* HfTiPtS6 in #156: r2SCAN+D3(BJ) computed largest spacing between adjacent energy levels near the Fermi level 0.433 eV, computed occupied-unoccupied gap 0.433 eV